Simulation summary

We ran PBEsol ΔSCF on r2SCAN+rVV10 geometries on a C atom (bonded to H and 2 N) of intact adsorbed imidazole on Ru(0001) slab with an ordered (2×2) overlayer of O adatoms in threefold hcp positions (¼ monolayer) (coverage 0.99 per nm²) (remark: not checked against measurements) and found that its core-level C 1s binding-energy shift (relative to C bonded to H and 2 N in gaseous imidazole, after adding the adsorbate-free surface's work function) is -0.68 eV.
When a C atom (in CHCl3MoO2; bonded to H and 2 O) of the adsorbed product of the step O-MoCl4* + HCOOH → O-MoCl3(O2CH)* + HCl (earlier: MoCl5 binds at O-H and loses Cl as HCl) on SiO2(101) (α-cristobalite, single SiOH: 4.9 nm⁻²) (coverage 0.61 per nm²) is calculated with r2SCAN ΔSCF on r2SCAN+rVV10 geometries (remark: not checked against measurements; the product may have lower forms; less sure, as electrons probably drifted into a level that the hole pulls down), the ΔE_b(C 1s) relative to the C site with bonds to H and 2 O in an isolated HCOOH molecule is -0.85 eV and the final-state (screening) part of the C 1s shift (relative to C bonded to H and 2 O in gaseous HCOOH) is -2.13 eV.
When a C atom (bonded to 3 H and N; C-N 1.46 Å) of intact adsorbed Hf(NMe2)4 on bare monoclinic HfO2(-111) (coverage 0.76 per nm²) is calculated with HSE06 ΔSCF on r2SCAN+rVV10 geometries (remark: not checked against measurements), the C 1s XPS chemical shift vs. C bonded to 3 H and one N in gaseous tetrakis(dimethylamido)hafnium is -0.12 eV.